a mean-field microkinetic model on rev-vdW-DF2 (worse than guessing on published processes) gives thermal ALD of Rh on Rh(111) from RhCl3, then CH3CH2OH (doses: 10 Pa for 2 s then 100 Pa for 10 s, with 5 s purges) (remark: this model missed its lab check; by-products leave only because the model's crowding weakens their binding; unlimited, CVD-like growth from an endless supply of gas, with solid C favoured; growth may be false, as a reactant would probably just condense) a net Rh growth per cycle (400 °C) of 55 atoms/nm².